First-principles data

DFT-r2SCAN predicts that GaN (wurtzite), Sr content 12.5% and Ti content 12.5% of cation sites (zero stress, single Ga₃₆Sr₆Ti₆N₄₈ SQS, homogeneous polarization switching via the nonpolar h-BN-like phase) (remark: not checked against measurements) has a polarization switching barrier of 359.0 meV per formula unit, a ΔE(reversed − initial), same dopant site occupancy of -2.1 meV per formula unit and a Psp (half the switching charge along c) of 122.8 μC/cm².